Simulation summary

zinc-blende GaSb, Ga-site Na (Na_Ga), 1E20 defects/cm3 of charge -2, Na shifted off its lattice site (interstitial-like, adjacent vacancy), phonon scattering by carriers not included by r2SCAN + T-matrix and Boltzmann transport (remark: this method missed its lab check on dopants that give free carriers; the defect's scattering is probably a little low) => mean phonon-defect scattering rate (0.5 THz) 0.37 ns⁻¹, mean phonon-defect scattering rate (1 THz) 12 ns⁻¹, mean phonon-defect scattering rate (1.5 THz) 94 ns⁻¹, mean phonon-defect scattering rate (2 THz) 100 ns⁻¹, mean phonon-defect scattering rate (3 THz) 73 ns⁻¹
wurtzite GaN, Al in an interstitial position (Al_i), charge state +1, free-carrier scattering neglected, defect concentration 1 × 10²⁰ cm⁻³ by PBEsol (partly with r2SCAN force constants) + T-matrix and Boltzmann transport (remark: the same calculation in r2SCAN missed its lab check on dopants that give free carriers; the defect's scattering is probably a little low; rough, as an atom is too loosely held to be harmonic) => mean phonon-defect scattering rate (1 THz) 0.44 ns⁻¹, mean phonon-defect scattering rate (1.5 THz) 29 ns⁻¹, mean phonon-defect scattering rate (2 THz) 45 ns⁻¹, mean phonon-defect scattering rate (3 THz) 16 ns⁻¹, mean phonon-defect scattering rate (4 THz) 85 ns⁻¹, mean phonon-defect scattering rate (6 THz) 100 ns⁻¹
cubic GaP, C in an interstitial position (C_i), charge state +1, 1 unpaired electron, free-carrier scattering neglected, defect concentration 1 × 10²⁰ cm⁻³ by PBEsol (partly with r2SCAN force constants) + T-matrix and Boltzmann transport (remark: the same calculation in r2SCAN missed its lab check on dopants that give free carriers; the defect's scattering is probably a little low; leaves out scattering by the defect's spin or reorientation; from a small supercell, whose images affect the defect strongly) => mean phonon-defect scattering rate (0.5 THz) 0.057 ns⁻¹, mean phonon-defect scattering rate (1 THz) 1.2 ns⁻¹, mean phonon-defect scattering rate (1.5 THz) 13 ns⁻¹, mean phonon-defect scattering rate (2 THz) 93 ns⁻¹, mean phonon-defect scattering rate (3 THz) 64 ns⁻¹
2H-AlN, P in an interstitial position (P_i), charge state +5, free-carrier scattering neglected, defect concentration 1 × 10²⁰ cm⁻³ by r2SCAN + T-matrix and Boltzmann transport (remark: this method missed its lab check on dopants that give free carriers; the defect's scattering is probably a little low; its structure depends on the supercell's size) => mean phonon-defect scattering rate (2 THz) 1.4 ns⁻¹, mean phonon-defect scattering rate (3 THz) 9.2 ns⁻¹, mean phonon-defect scattering rate (4 THz) 40 ns⁻¹, mean phonon-defect scattering rate (6 THz) 220 ns⁻¹, mean phonon-defect scattering rate (8 THz) 270 ns⁻¹, mean phonon-defect scattering rate (12 THz) 370 ns⁻¹